Q: What does r2SCAN meta-GGA give for Ag3IF3 (space group C2/m)?
A: The E_form is -1.00 eV per atom.

Q: What does r2SCAN+rVV10 give for Ca3PbSe4 (space group Cmmm)?
A: The E_form is -1.90 eV per atom.

Q: What does r2SCAN+U give for Eu2BiFeO7 (space group Imma)?
A: The E_form is -2.25 eV per atom.

Task: estimate the r2SCAN+rVV10 result for Li2TcBr6 (space group R-3).
Answer: E_form -1.12 eV per atom

Q: What does r2SCAN+U give for CsPu3O9 (space group P-1)?
A: The E_form is -2.66 eV per atom.

Task: estimate the r2SCAN+U result for Sr2CrVO6 (space group Fm-3m).
Answer: E_form -2.87 eV per atom

Q: What does r2SCAN meta-GGA give for Sc2W4Ga3C3 (space group C2/c)?
A: The E_form is -0.36 eV per atom.

Q: What does r2SCAN meta-GGA give for Ra2CaOsO6 (space group Fm-3m)?
A: The E_form is -2.48 eV per atom.

Task: estimate the r2SCAN meta-GGA result for K2GeO3 (space group Cmc21).
Answer: E_form -1.92 eV per atom

Task: estimate the r2SCAN meta-GGA result for Y2Ti2Ge2C (space group I4/mmm).
Answer: E_form -0.96 eV per atom

Task: estimate the r2SCAN meta-GGA result for Sr3Zn3Al2 (space group Cmcm).
Answer: E_form -0.25 eV per atom

Q: What does r2SCAN meta-GGA give for Ti8MnCu3 (space group P4/mmm)?
A: The E_form is -0.09 eV per atom.

Q: What does r2SCAN meta-GGA give for Ca3IrGa2 (space group Pnma)?
A: The E_form is -0.54 eV per atom.

Task: estimate the r2SCAN+rVV10 result for KNiUSe3 (space group Cmcm).
Answer: E_form -1.26 eV per atom

Q: What does r2SCAN meta-GGA give for EuZnSn (space group Pnma)?
A: The E_form is -0.62 eV per atom.

Q: What does r2SCAN meta-GGA give for YPd5Ga2 (space group I4/mmm)?
A: The E_form is -0.79 eV per atom.